| Crystal | Space group | Case | Theory | Surface energy [J/m²] |
|---|---|---|---|---|
| NbW | Cmmm | (100)-oriented surface, thickness t = 8.1 Å | PET-OMAD-S (machine-learned potential) | 3.31 |